First-principles data

Br4Cs2InK (space group P2/m), neutral interstitial K, 32 atoms per supercell by hybrid DFT (HSE06) (remark: doubtful: a hybrid seldom loses a moment, so this one has probably kept a false state from its start) => calculated widest DOS gap near the Fermi level EF 2.828 eV, calculated energy of the lowest unoccupied state relative to the highest occupied state 0.000 eV, total spin moment per cell 0.000 μB, largest local spin magnetic moment μ_spin 0.000 μB